Calculated properties

At the r2SCAN level, NiAs-type CrTe (P63/mmc) shows a density of states N(E) averaged over approximately EF ± 0.4 eV of 0.447 states/eV per atom, a spin polarisation in the vicinity of the Fermi level of 55.28 % and a largest single-site spin moment (m_max) of 3.827 Bohr magnetons. Measurements on CrTe (P63/mmc) find an ordered moment of 2.45 μB (NiAs type, for Cr).

At the PBEsol level, ordered In0.5Al0.5As0.5P0.5 (Pmm2, no. 25) shows a me* of 0.10 m₀.